crystal  symmetry  case  method  result
AgBi2O3F  P21/m  (010) surface, 7.1 Å film  HSE06  avg. NN distance r<sub>NN</sub> 2.098 Å; distance between the top and bottom atomic planes of the slab 5.451 Å; minimum nearest-neighbour distance 2.052 Å
NiAuSn2  Pmmn  (010) surface, 9.0 Å film  r2SCAN  avg. NN distance r<sub>NN</sub> 2.610 Å; distance between the top and bottom atomic planes of the slab 7.110 Å; minimum nearest-neighbour distance 2.503 Å
Sc<sub>3</sub>S<sub>2</sub>  R-3c, #167  (0001) surface plane, 8.8 Å thick film  r2SCAN  avg. NN distance r<sub>NN</sub> 2.501 Å; distance between the top and bottom atomic planes of the slab 8.721 Å; minimum nearest-neighbour distance 2.491 Å
NiS2  Pnnm  (100) surface, 13.6 Å film  r2SCAN  avg. NN distance r<sub>NN</sub> 2.128 Å; distance between the top and bottom atomic planes of the slab 12.95 Å; minimum nearest-neighbour distance 2.034 Å
MgSc3Zn  Cmcm  (010) surface, 9.5 Å film  r2SCAN  avg. NN distance r<sub>NN</sub> 2.936 Å; distance between the top and bottom atomic planes of the slab 7.029 Å; minimum nearest-neighbour distance 2.929 Å
Sc<sub>2</sub>In<sub>2</sub>GaN<sub>5</sub>  Immm, #71  (010) surface plane, 6.8 Å thick film  HSE06  avg. NN distance r<sub>NN</sub> 2.194 Å; distance between the top and bottom atomic planes of the slab 4.648 Å; minimum nearest-neighbour distance 2.131 Å
KIrS<sub>2</sub>  R-3m, #166  (11-20) surface plane, 3.7 Å thick film  r2SCAN  avg. NN distance r<sub>NN</sub> 2.474 Å; distance between the top and bottom atomic planes of the slab 3.130 Å; minimum nearest-neighbour distance 2.267 Å
HgSn<sub>3</sub>SbAs  P2<sub>1</sub>/m, #11  (001) surface plane, 8.9 Å thick film  r2SCAN  avg. NN distance r<sub>NN</sub> 2.908 Å; distance between the top and bottom atomic planes of the slab 6.574 Å; minimum nearest-neighbour distance 2.786 Å
IrPd<sub>3</sub>  I4/mmm, #139  (100) surface plane, 5.8 Å thick film  r2SCAN  avg. NN distance r<sub>NN</sub> 2.679 Å; distance between the top and bottom atomic planes of the slab 3.930 Å; minimum nearest-neighbour distance 2.647 Å
Pt2SSe3  Pm  sheet, 2 layers  HSE06+D3  avg. NN distance r<sub>NN</sub> 2.445 Å; thickness excluding van der Waals radii 8.125 Å; average interlayer spacing 5.368 Å
Ga2I3  P21/c  (100) surface, 12.8 Å film  PBEsol  avg. NN distance r<sub>NN</sub> 2.672 Å; distance between the top and bottom atomic planes of the slab 11.58 Å; minimum nearest-neighbour distance 2.387 Å
FeAuSb<sub>4</sub>  P2/m, #10  (110) surface plane, 9.4 Å thick film  r2SCAN  avg. NN distance r<sub>NN</sub> 2.492 Å; distance between the top and bottom atomic planes of the slab 7.183 Å; minimum nearest-neighbour distance 2.394 Å